## stannite-type Cu2ZnSiTe4, temperature: 300, doping: 20
scattering in proportion to the density of states in r2SCAN with spin-orbit coupling results
Seebeck coefficient at 300 K and an electron concentration of 10²⁰ cm⁻³ with a scattering rate proportional to the density of states: -25 μV K⁻¹
S (p = 10²⁰ cm⁻³, T = 300 K, τ⁻¹ ∝ DOS): 48 μV K⁻¹

## RbBiSiS4 [P2_1/c]
DFT-r2SCAN results
electron density-of-states effective mass: 0.97 mₑ
DOS effective mass m_d* for holes: 5.33 mₑ
minimum CB to CB+1 separation ΔE_min around the CBM: 0.00 eV
m*_e along the lightest axis: 0.44 mₑ
electron effective mass in the heaviest direction: 4.24 mₑ
abs(E_c↑ − E_c↓): 0.00 eV

## CuRuO4 [Pnc2], double counting: following, kelvin: 600
r2SCAN+DMFT at 600 K, paramagnetic results
gap in the paramagnetic DMFT spectral function: 0.0 eV

## BaCr2O4 [Pmmn]
DFT-r2SCAN results
bulk elastic modulus: 129 GPa